amorphous gallium-zinc oxide (1:5 Ga:Zn), Zn atom (with a share of the trapped electrons; neighbours O at 1.95, 1.99 and 1.99 Å; nearest metal Zn at 2.38 Å; 2.07 Å from the defect) at an O vacancy (charge 0; the missing O was bonded to 5 Zn; nearest metals Zn at 1.9 Å, Zn at 2.0 Å, Zn at 2.1 Å, Zn at 2.4 Å and Zn at 2.6 Å) by LAK on r²SCAN geometries (remark: such values missed their lab check; a learned potential made the glass) => nuclear quadrupole coupling constant C_Q of ⁶⁷Zn -14.9 MHz, quadrupole asymmetry parameter η 0.79
amorphous Ga-Zn oxide (Ga:Zn = 1:2), Zn atom (with a share of the trapped electrons; neighbours O at 2.02, 2.06 and 2.10 Å; nearest metal Ga at 2.44 Å; 3.83 Å from the defect) at interstitial H (charge -1; as a hydroxyl; nearest metals Ga at 2.3 Å, Ga at 2.5 Å, Ga at 2.5 Å, Zn at 3.0 Å and Zn at 3.5 Å) by r2SCAN (remark: such values missed their lab check; a learned potential made the glass; metals trap two of the electrons, and in HSE06 such forms are almost never as stable as charge +1) => nuclear quadrupole coupling constant C_Q of ⁶⁷Zn 29.3 MHz, quadrupole asymmetry parameter η 0.37